Calculated properties

RPBE//r²SCAN+rVV10 predicts that the reaction TiCl4 → TiCl3* + Cl* (dissociative adsorption) on bare monoclinic HfO2(-111) (1.31 nm² cell) (remark: not checked against measurements) has a pre-reaction adsorption energy (negative = energetically favorable) of -0.95 eV, an E(product) − E(separated reactants) of -0.62 eV and an E$_{product}$ − E$_{separated}$ reactants at the lowest-energy site found of -0.85 eV. rev-vdW-DF2//r²SCAN+rVV10 predicts that the etch step (*Ge)(*GeH)2GeH + N2O(g) → (*GeH)2GeH-O-*Ge + N2(g) (N2O inserting O into the Ge-Ge back bond) on Ge(110), with one H on each top Ge atom (1.36 nm² cell) (remark: not checked against measurements) has an energy of adsorption before reaction (negative = favourable) of -0.14 eV, an overall reaction energy (isolated reactants to isolated products) of -2.20 eV, a relative energy of the adsorbed product state (separated reactants = 0) of -2.28 eV and a desorption energy E$_{des}$ of the volatile product of 0.08 eV. RPBE//r²SCAN+rVV10 predicts that the etch step *GaF + HCl(g) → *GaF-Cl + H (on 1 N), where Cl is shared with Ga (HCl splitting its H-Cl bond) on GaN(0001), with three F for every four top Ga atoms (at a site where one Ga atom starts bonded to F at 1.77, N at 1.95, N at 1.97, N at 1.97 Å, 1.05 nm² cell) (remark: not checked against measurements; the polar slab has an unscreened field) has an adsorption energy of the reactant in the initial state, negative when bound of -0.03 eV. HSE06-D3(BJ)//r²SCAN+rVV10 gives the reaction Si-O-H* + ZrCl4 → Si-O-ZrCl3* + HCl (next cycle's ligand exchange; following O-H* + SiCl4 → O-SiCl3* + HCl and then O-SiCl3* + H2O → O-SiCl2(OH)* + HCl and then O-SiCl2(OH)* + H2O → O-SiCl(OH)2* + HCl and then O-SiCl(OH)2* + H2O → O-Si(OH)3* + HCl; the grafted Si is bonded to one O of the surface) on α-cristobalite SiO2(101) with 4.9 single silanols per nm² (1.63 nm² cell) (remark: not checked against measurements) a pre-reaction adsorption energy (negative = energetically favorable) of -1.50 eV, an overall reaction energy ΔE (isolated reactants → isolated products) of -0.65 eV, a relative energy of the adsorbed product state before desorption (separated reactants = 0) of -0.94 eV and a desorption energy of the gaseous byproduct of 0.29 eV. rev-vdW-DF2//r²SCAN+rVV10 predicts that the ligand transfer F* + GaCl3 → Cl* + GaFCl2, which hands Cl to a top Al atom (originally bonded to 3 O and 3 F) on F-terminated α-Al$_{2}$O$_{3}$(0001) (15.3 F/nm²) (1.37 nm² cell) (remark: not checked against measurements) has an adsorption energy of the reactant in the initial state, negative when bound of -0.32 eV and a ΔE$_{r}$ between separated reactants and separated products, surface in its lowest-lying structure found of 1.44 eV. ωB97M-V//r²SCAN+rVV10 with a CCSD(T) cluster correction predicts that the ligand transfer F* + AlCl3 → Cl* + AlFCl2, which hands Cl to a top Si atom (originally bonded to 3 N and 1 F) on F/NH-terminated β-Si$_{3}$N$_{4}$(0001) (6.0 F/nm², 6.0 NH/nm²) (1.50 nm² cell) (remark: not checked against measurements) has an adsorption energy of the reactant in the initial state, negative when bound of -1.04 eV, an overall reaction energy, separated reactants to separated products of 0.38 eV, a reaction energy with products still adsorbed, relative to the separated reactants of -0.73 eV and a desorption energy of the product molecule of 1.12 eV. RPBE//r²SCAN+rVV10 predicts that the reaction O-H* + In(acac)3 → O-In(acac)2* + Hacac (first ligand exchange) on hydroxylated β-Ga$_{2}$O$_{3}$(010) surface (5.8 terminal OH nm⁻², 5.8 bridging OH nm⁻²) (1.37 nm² cell) (remark: not checked against measurements; a bond of the adsorbed molecule has already changed) has a ΔE$_{ads}$ before reaction (negative if bound) of 1.41 eV. r²SCAN+rVV10 predicts that the reaction O-H* + Ga(NMe2)3 → O-Ga(NMe2)2* + HNMe2 (first ligand exchange) on hydroxylated wurtzite ZnO(0001), with 5.6 bridging OH per nm² (1.08 nm² cell) (remark: not checked against measurements; a more strongly bound state lies off this path; the polar slab has an unscreened field) has a ΔE$_{ads}$ before reaction (negative if bound) of -2.66 eV. HSE06-D3(BJ)//r²SCAN+rVV10 gives the etch step (*Si)(*SiH)2Si• + CH3Cl(g) → (*Si)(*SiH)2SiCl + CH3(g) (the dangling bond taking Cl from CH3Cl) on Si(110), with one H on each top Si atom (1.25 nm² cell) (remark: not checked against measurements) an energy of adsorption before reaction (negative = favourable) of -0.24 eV, an overall reaction energy (isolated reactants to isolated products) of -0.46 eV, a relative energy of the adsorbed product state (separated reactants = 0) of -0.58 eV and a desorption energy E$_{des}$ of the volatile product of 0.12 eV. r²SCAN+rVV10 gives the reaction NH3(g) + Cl* → NH2* + HCl(g) (exchange with a surface group; the molecule's H atom bonds to the surface group's Cl atom, and the rest of the molecule stays on the surface) at a surface Al atom on AlN(10-10), otherwise clean (a neighbouring N bears H, 1.23 nm² cell) (remark: not checked against measurements) a pre-reaction adsorption energy (negative = energetically favorable) of -2.20 eV, an overall reaction energy ΔE (isolated reactants → isolated products) of 1.41 eV, a relative energy of the adsorbed product state before desorption (separated reactants = 0) of 0.58 eV and a desorption energy of the gaseous byproduct of 0.83 eV. ωB97M-V//r²SCAN+rVV10 gives the etch step NF3(g) → 2 F (each on 1 Ti) + NF (on 1 O), with the surface's Ti-O and Ti-O parted (NF3 breaking its N-F bond) on bare anatase TiO$_{2}$ (001) slab (1.28 nm² cell) (remark: not checked against measurements; the surface is metastable, as it has a lower form) an adsorption energy of the reactant in the initial state, negative when bound of -0.35 eV and an energy of the product relative to the separated reactants of -4.96 eV. r²SCAN+rVV10 predicts that the reaction H2S(g) → SH* + H* (dissociative adsorption; SH goes to the Ga atom and H to the P atom) at the two atoms of one dimer (bare Ga and bare P) on GaP(001)-2×4 mixed-dimer surface, clean (2.36 nm² cell) (remark: not checked against measurements) has a pre-reaction adsorption energy (negative = energetically favorable) of -0.58 eV and an E(product) − E(separated reactants) of -1.30 eV. r²SCAN+rVV10 predicts that the etch step F2(g) → F (on a further Ge and a further Si) + F (on the site's own Si), with the surface's Ge-Si parted (the first reaction of F2 near the Si-Ge dimer bond of (*Ge)2(*GeF)SiF) on Si$_{0.5}$Ge$_{0.5}$(100) (2×1) reconstruction with one F on each atom of the dimers (near the site: one Ge atom starts bonded to F at 1.74, Si at 2.40, Si at 2.41, Si at 2.46 Å, 1.22 nm² cell) (remark: not checked against measurements; one random arrangement of the alloy) has an adsorption energy of the reactant in the initial state, negative when bound of -0.22 eV and an energy of the product relative to the separated reactants of -6.94 eV. r²SCAN+rVV10 gives the reaction O-H* + WF6 → O-WF5* + HF (first ligand exchange) on fully Si–OH terminated 4H-SiC(0001) surface (0.98 nm² cell) (remark: not checked against measurements; on the hexagonally stacked one of this polytype's two terraces; that state lies past the path's highest saddle) a ΔE$_{ads}$ before reaction (negative if bound) of -0.32 eV. HSE06-D3(BJ)//r²SCAN+rVV10 predicts that the reaction AsH2C(CH3)3(g) + CH3* → AsHC(CH3)3* + CH4(g) (exchange with a surface group; the molecule's H atom bonds to the surface group's C atom, and the rest of the molecule stays on the surface) at a surface Ga atom at the trench's edge on otherwise bare β2(2×4)-reconstructed GaAs(001) surface (a neighbouring As bears H, 2.55 nm² cell) (remark: not checked against measurements) has a ΔE$_{ads}$ before reaction (negative if bound) of -1.34 eV, a reaction energy ΔE, separated reactants → separated products of -0.55 eV, an energy change from separated reactants to products still adsorbed on the surface of -0.85 eV and a desorption energy E$_{des}$ (gaseous product) of 0.30 eV. ωB97M-V//r²SCAN+rVV10 gives the etch step *Ta + *OH + HCl(g) → *Ta-Cl + H2O(g) (HCl turning OH into H2O) on OH-terminated a-Ta$_{2}$O$_{5}$, 4.7 OH/nm² (1.27 nm² cell) (remark: not checked against measurements; one patch of a glass that a learned potential made; the surface is metastable, as it has a lower form) an adsorption energy of the reactant in the initial state, negative when bound of -0.41 eV, an overall reaction energy, separated reactants to separated products of 0.81 eV, an overall reaction energy at the most favorable site found, separated reactants to separated products of -0.45 eV and a reaction energy with products still adsorbed, relative to the separated reactants of -0.50 eV. rev-vdW-DF2//r²SCAN+rVV10 predicts that the reaction O-H* + GaMe3 → O-GaMe2* + CH4 (first ligand exchange) on a-InGaZnO$_{4}$ surface with an areal OH density of 6.9 × 10¹⁴ cm⁻² (1.16 nm² cell) (remark: not checked against measurements; one patch of a glass that a learned potential made) has a pre-reaction adsorption energy (negative = energetically favorable) of -1.09 eV, an overall reaction energy ΔE (isolated reactants → isolated products) of -1.92 eV, a relative energy of the adsorbed product state before desorption (separated reactants = 0) of -2.15 eV and a desorption energy of the gaseous byproduct of 0.23 eV.